We ran HSE06 on r2SCAN geometries on an In atom (with a share of the trapped electrons; neighbours O at 2.14, 2.18, 2.25 and 2.38 Å; nearest metal In at 3.00 Å; 1.71 Å from the defect) at an O vacancy with one H 2.2 Å away (charge -1; as H on metal; the missing O was bonded to 2 In and 1 Zn; the metals nearest to the vacant site are Zn at 1.7 Å, In at 1.7 Å, In at 1.9 Å, Zn at 3.1 Å and Zn at 3.5 Å) in amorphous In-Zn mixed oxide with a molar In-to-Zn ratio of 1:1 (remark: such values missed their lab check, which had only other elements; a learned potential made the glass; it may ionize in a larger cell; metals trap two of the electrons, and in HSE06 such forms are almost never as stable as charge +1) and found that its indium-115 quadrupolar coupling C_Q is -242 MHz and its quadrupolar asymmetry is 0.42.
When the reaction SiH3* → SiH2* + H* (decomposition of an adsorbed fragment; the group's H moves to a surface As atom that is three or more bonds from its site, and its Si atom bonds to a surface Ga atom that is two bonds from its site) at a threefold atom at the trench's edge and the dimer atom that it bears (Ga-SiH3 and As-H) on otherwise clean GaAs(001)-β2(2×4) (2.55 nm² cell) is calculated with transition-state theory on r2SCAN+rVV10 (remark: this method missed its lab check on barriers), the common logarithm of the reaction rate constant over the barrier (s⁻¹) at T = 400 °C is -0.1, the common logarithm of the reaction rate constant over the barrier (s⁻¹) at T = 550 °C is 2.1 and the common logarithm of the reaction rate constant over the barrier (s⁻¹) at T = 700 °C is 3.7.
We ran r2SCAN on HSE06 geometries on Ti on Hf's site next to interstitial H in HfO2 in Pca21 (charge +2, spin 1/2, about C1 symmetry, nucleus: O with 1 Ti at 1.89 Å and 2 Hf at 2.23 to 2.55 Å, 2.23 Å from the atom with the most spin) (remark: the electron may be partly the host's own) and found that its C<sub>Q</sub>(¹⁷O) is -6.14 MHz and its atomic spin population (Voronoi partitioning) is 0.439 electrons.
We ran RPBE//r2SCAN+rVV10 on the reaction H(g) → H(surface) on β-Si<sub>3</sub>N<sub>4</sub>(10-10) with 6.0 × 10¹⁴ H atoms/cm² adsorbed on the previously clean surface (1.32 nm² cell) (remark: not checked against measurements; a rebuilt layer, which a real surface needn't reach) and found that its mean reaction energy between zero coverage and this coverage is -3.74 eV.
When ZnO (P63mc) with Re on 2.78% of the Zn sites (1.2×10²¹ cm⁻³) (periodic array of neutral dopants, at the undoped r2SCAN lattice, site symmetry 1, no spin-orbit coupling) is calculated with HSE06 on r2SCAN geometries (remark: not checked against measurements; another form is close in energy, and other methods may prefer it), the calculated mean energy of the minority-spin Re d level in the gap (above the valence band edge) is 1.99 eV, the calculated bottom of the minority-spin Re d level in the gap (above the valence band edge) is 1.76 eV, the calculated top of the minority-spin Re d level in the gap (above the valence band edge) is 2.11 eV, the filling of the minority-spin Re d level in the gap is 100 % and the share on Re of the minority-spin Re d level in the gap is 30 %.
When an isolated Ru adatom on Ru(0001) with 0.25 ML of Sb substituted into the surface layer is calculated with PBEsol (remark: not checked against measurements; functionals disagree on its spin; the added element's arrangement is assumed), the surface exchange barrier is 0.740 eV.
When in-plane N diffusion in the Σ5 (210)/[001] symmetric tilt GB of BCC Mo is calculated with PBEsol (remark: the same calculation in r2SCAN missed its lab check), the energy difference between substitutional N and the most stable state of N there is 0.25 eV and the energy penalty for interstitial occupancy by N relative to its most stable state there is 0.00 eV.
We ran PBEsol on La,Ta-codoped polar orthorhombic Hf<sub>0.5</sub>Zr<sub>0.5</sub>O<sub>2</sub> (Pca2₁) with 6.25% La and 6.25% Ta on the cation sites ((001) film at 0% biaxial strain, one quasi-random Hf14Zr14La2Ta2O64 cell, uniform polarization reversal with the polar and spacer layers swapping roles) (remark: not checked against measurements) and found that its ferroelectric switching barrier is 40.8 meV per formula unit, its energy difference between the reversed and initial states at fixed dopant positions is -4.2 meV per formula unit and its ferroelectric polarization P<sub>s</sub> along c, half of the total reversal 2P_s is 51.8 μC/cm2.
We ran HSE06 on the Co<sub>Ti</sub> defect in rutile (O<sub>2</sub>Ti) (charge +2, spin 3/2, about Cs symmetry, nucleus: O with 1 Co at 1.83 Å and 2 Ti at 2.17 to 2.20 Å, with the most spin, mean of 2 alike) (remark: a lower, rearranged state exists) and found that its site-projected net spin of p character (PAW sphere) is 0.679 electrons.
We ran HSE06 on the Bi<sub>Si</sub> defect in sinoite (N<sub>2</sub>OSi<sub>2</sub>) (charge 0, spin 1/2, about C1 symmetry, nucleus: N with 2 Si at 1.69 to 1.70 Å and 1 Bi at 2.12 Å, 3.46 Å from the atom with the most spin) and found that its site-projected net spin of p character (PAW sphere) is 0.047 electrons.
When the Mn<sub>In</sub> defect in InP (charge -1, spin 5/2, about Td symmetry, nucleus: P with 4 In at 2.55 to 2.57 Å, 4.89 Å from the atom with the most spin, mean of 12 alike) is calculated with DD-PBE0 on HSE06 geometries (remark: the isotropic part lacks core polarization), the A<sub>iso</sub>(³¹P) is 0.69 MHz and the ³¹P anisotropic hyperfine coupling constant b (A∥ = a + 2b) is 0.25 MHz.
When an extra Co atom in silicon-rich hydrogenated amorphous silicon nitride (SiN:H) with 13% H (charge 0, mean over cells' lowest sites) is calculated with r²SCAN (remark: the glass is a bond-switching model), the net spin magnetization is 2 Bohr magnetons.
When a surface Ti atom (bonded to 5 N, and to C of the adsorbate; level with the adsorbate-free surface's top heavy atom) beside the adsorbed product of the step CoCp(CO)2 → Co(C5H5)(CO)* + CO* on clean TiN(100) slab (coverage 0.86 per nm²) is calculated with r2SCAN on r2SCAN+rVV10 geometries (remark: the product may have lower forms), the Q<sub>Bader</sub> of Ti (ground state) is 1.82 e and the Bader charge on Ti in the core-hole state, including the charge of the hole is 1.45 e.
When an O atom (bonded to 3 Ga at 1.86 to 1.91 Å) in amorphous Ga-Zn mixed oxide with a molar Ga-to-Zn ratio of 2:1 (defect-free, quenched sample 7) is calculated with HSE06 on r2SCAN geometries (remark: such values missed their lab check; a learned potential made the glass), the oxygen-17 quadrupolar coupling C_Q is 5.27 MHz.
We ran HSE06 on the As<sub>O</sub> defect in bixbyite In<sub>2</sub>O<sub>3</sub> in Ia-3 (net spin 0 μB at charge +3 and 1 μB at charge +2, in a metastable form at charge +3) (remark: it has rearranged away from the named sites; a lower electronic state was found; one charge is never the lowest (negative U); one vibration describes it poorly; the host also self-traps holes; such barriers missed their lab check, and real ones can be far lower) and found that its classical hole capture barrier at charge +2 from the configuration coordinate diagram is 0.01 eV.
When an O atom (bonded to 3 In; to 4 In without the defect; 2.60 Å from the defect) at an O vacancy (charge +2; the missing O was bonded to 4 In; nearest metals In at 2.4 Å, In at 2.4 Å, In at 2.6 Å, In at 2.7 Å and In at 3.6 Å) in amorphous In-Zn mixed oxide with a molar In-to-Zn ratio of 5:1 is calculated with r²SCAN (remark: such values missed their lab check; a learned potential made the glass), the oxygen-17 quadrupolar coupling C_Q is 5.12 MHz and the quadrupolar asymmetry is 0.35.
We ran r²SCAN on the Se<sub>O</sub> defect in bromellite (BeO) and found that its number of unpaired spins in charge state -2 is 0.0, its local magnetic moment on the Se atom in charge state +3, within its PAW sphere is 0.46 Bohr magnetons and its local magnetic moment on the Se atom in charge state +1, within its PAW sphere is 0.46 Bohr magnetons.
When vacancy-assisted ruthenium migration in cubic AlNi in Pm-3m (starting from Ru on Al's site and a vacancy of Al, whose lowest pair has Ru moved to Ni's site) is calculated with r²SCAN (remark: not checked against measurements; a lower, disordered structure isn't counted), the binding energy of the solute–vacancy pair (positive values mean binding) is 0.50 eV.
When an unsupported 2-cation-layer Hf<sub>0.5</sub>Zr<sub>0.5</sub>O<sub>2</sub> (001) slab cleaved from the tetragonal P42/nmc phase (indexed on a 3.6 × 3.6 × 5.2 Å cell, Hf and Zr in alternate planes, with 2 H2O taken up on each face per 26 Å² cell) is calculated with HSE06 on r2SCAN+rVV10 geometries (remark: not checked against measurements; it may have no barrier to the lower form; sensitive to the arrangement of H; only metastable; the k-mesh can miss a band edge), the ionization energy (IE) on the side with the higher vacuum energy is 6.42 eV, the ionisation potential referenced to the lower of the two faces' vacuum levels is 5.89 eV, the electron affinity (EA) at the higher-vacuum-level face is 1.19 eV and the depth of the conduction band minimum below the lower of the two surface vacuum levels is 0.66 eV.
We ran TASK on r2SCAN+rVV10 geometries on 2H-MoS<sub>2</sub> (space group P63/mmc) with Sb replacing 1% of the S atoms (3.7×10²⁰ cm⁻³) (bulk layered crystal, periodic array of neutral dopants, at the undoped r2SCAN+rVV10 lattice, no spin-orbit coupling) (remark: not checked against measurements) and found that its energy of the VBM above the Fermi level for the undoped host at the same hole concentration, assuming rigid bands is 0.252 eV and its N(E<sub>F</sub>) of the undoped host with rigid bands at the same hole concentration is 2.2e+21 per eV per cm³.
We ran r²SCAN on an O atom (bonded to 2 In and 1 Zn; to 3 In and 1 Zn without the defect; 2.87 Å from the defect) at an O vacancy holding two H (charge +2; as one H on metal and a hydroxyl; the missing O was bonded to 1 In and 2 Zn; nearest metals Zn at 1.9 Å, Zn at 2.0 Å, In at 2.2 Å, Zn at 2.7 Å and Zn at 3.1 Å) in non-crystalline In–Ga–Zn oxide with [In]:[Ga]:[Zn] = 5:1:6 (remark: not checked against measurements; a learned potential made the glass; without the cell's charged background, about 0.2 eV higher per unit of positive charge; with the core hole its sign may differ) and found that its O 1s binding energy shift in the initial-state approximation, relative to the O mean in the pristine film is -0.06 eV and its O 1s BE shift (initial state only, same atom, defective minus pristine) is -0.14 eV.
We ran PBEsol on Fe migration by the interstitial mechanism in α-quartz GeO2 in P3121 (path: the lowest for long-range travel along one line, charge +2) (remark: a rival form or path lies close; not checked against measurements) and found that its migration volume (positive if pressure raises the barrier) is 6.0 Å^3.
When N on O's site next to N on O's site in cubic Y2O3 in Ia-3 (charge -1, spin 1/2, about C2 symmetry) is calculated with DD-PBE0 on HSE06 geometries (remark: this charge is never the stable one), the total nitrogen spin population is 0.95 electrons, the total oxygen spin population is 0.03 electrons and the total yttrium spin population is 0.02 electrons.
We ran rev-vdW-DF2//r2SCAN+rVV10 on SnCl<sub>4</sub> adsorbed on Si(111)-(1×1)-H with monolayer H termination of the top Si atoms (coverage 0.87 per nm², intact) (remark: not checked against measurements) and found that its adsorbate binding energy E<sub>b</sub> (more negative = stronger binding) is -0.33 eV.